monoclinic In₃SbS₆ (space group P2₁/m, monoclinic), lead dopant on an antimony site, site fraction 1/4 | DFT-r2SCAN | substitutional energy 0.0 eV
orthorhombic NbMo₃S₄Se₄ (space group Pmm2, orthorhombic), antimony dopant on a selenium site (next to 3 Mo), site fraction 1/8 | rVV10 | substitutional energy 1.7 eV
AlB2-type YB₂, titanium dopant on an yttrium site, site fraction 1/8 | rev-vdW-DF2 (remark: doubtful: it includes the strain energy of another functional's geometry) | substitutional energy -0.4 eV
rhombohedral NiCu₂Al₂ (space group R3̄m, rhombohedral), cobalt dopant on a nickel site, site fraction 1/7 | DFT-PBEsol | substitutional energy 0.4 eV